a learned potential, which relaxed it where DFT didn't predicts that ZnRuTc (P-3m1) has a relaxed volume (MLIP only) of 13.96 A^3/atom, a formation energy E_f from a purely MLIP-based relaxation of -0.046 eV per atom and an energy above the convex hull after relaxation with a machine-learned potential alone of 57 meV/atom.
a learned potential, which relaxed it where DFT didn't predicts that YIr3ZnSi (P-6m2) has a relaxed volume (MLIP only) of 16.27 A^3/atom, a formation energy E_f from a purely MLIP-based relaxation of -0.673 eV per atom and an energy above the convex hull after relaxation with a machine-learned potential alone of 107 meV/atom.
the learned potential PET-MAD, at its own relaxed structure and not DFT's predicts that InAgNa2F6 (R3) has a relaxed volume (MLIP only) of 14.08 A^3/atom, a formation energy E_f from a purely MLIP-based relaxation of -2.583 eV per atom and an energy above the convex hull after relaxation with a machine-learned potential alone of 7 meV/atom.
a learned potential, which relaxed it where DFT didn't gives Rh2CuH3 (I4/mmm) a relaxed volume (MLIP only) of 7.62 A^3/atom, a formation energy E_f from a purely MLIP-based relaxation of 0.041 eV per atom and an energy above the convex hull after relaxation with a machine-learned potential alone of 49 meV/atom.
a learned potential, which relaxed it where DFT didn't predicts that MgPdAl (Cmcm) has a relaxed volume (MLIP only) of 16.83 A^3/atom, a formation energy E_f from a purely MLIP-based relaxation of -0.634 eV per atom and an energy above the convex hull after relaxation with a machine-learned potential alone of 39 meV/atom.
a learned potential, which relaxed it where DFT didn't gives SiB4As3 (P-43m) a relaxed volume (MLIP only) of 13.34 A^3/atom, a formation energy E_f from a purely MLIP-based relaxation of 0.006 eV per atom and an energy above the convex hull after relaxation with a machine-learned potential alone of 164 meV/atom.
a learned potential, which relaxed it where DFT didn't gives AlTi3N (Pm-3m) a relaxed volume (MLIP only) of 13.90 A^3/atom, a formation energy E_f from a purely MLIP-based relaxation of -0.946 eV per atom and an energy above the convex hull after relaxation with a machine-learned potential alone of 51 meV/atom.
a learned potential, which relaxed it where DFT didn't gives SrRh2BP (I4mm) a relaxed volume (MLIP only) of 16.61 A^3/atom, a formation energy E_f from a purely MLIP-based relaxation of -0.760 eV per atom and an energy above the convex hull after relaxation with a machine-learned potential alone of 40 meV/atom.
a learned potential, which relaxed it where DFT didn't predicts that PtSrB (P2_13) has a relaxed volume (MLIP only) of 18.28 A^3/atom, a formation energy E_f from a purely MLIP-based relaxation of -0.463 eV per atom and an energy above the convex hull after relaxation with a machine-learned potential alone of 188 meV/atom.
a learned potential, which relaxed it where DFT didn't gives NiCrTa2H4 (P4/mmm) a relaxed volume (MLIP only) of 8.70 A^3/atom, a formation energy E_f from a purely MLIP-based relaxation of -0.050 eV per atom and an energy above the convex hull after relaxation with a machine-learned potential alone of 92 meV/atom.
a learned potential, which relaxed it where DFT didn't gives Mo3Ru2Rh4B6 (P1) a relaxed volume (MLIP only) of 10.81 A^3/atom, a formation energy E_f from a purely MLIP-based relaxation of -0.316 eV per atom and an energy above the convex hull after relaxation with a machine-learned potential alone of 63 meV/atom.
the learned potential PET-MAD, at its own relaxed structure and not DFT's predicts that AuCsBr6 (R-3) has a relaxed volume (MLIP only) of 33.48 A^3/atom, a formation energy E_f from a purely MLIP-based relaxation of -0.544 eV per atom and an energy above the convex hull after relaxation with a machine-learned potential alone of 133 meV/atom.